Formula, Space group, Case, Functional, Remark, Hole effective mass (harmonic mean over directions) [mₑ]
B1 INa, -, at 1.5 GPa, DFT (LDA), -, 0.658
rock-salt CsF, Fm-3m, -3% biaxial strain in the (001) plane, GLLB-SC, doubtful, 0.962